{"formula": "Ba4GeP", "sg": "P4/mmm", "case": "C substituting for P, 1 in 4", "xc": "AM05", "remark": "doubtful: it includes the strain energy of another functional's geometry", "substitution energy E_sub [eV]": 4.74}